First-principles data

tetragonal Al3CoRh2 (P4/mmm) / HISS / electronic density of states near the Fermi level (within about 0.2 eV): 0.160 states/eV per atom / spin polarisation near the Fermi level: 27.24 % / max. atomic spin moment ms: 1.391 μB
hexagonal W2GeC (P63/mmc) / HSE06 / computed bandgap energy: 0.00 eV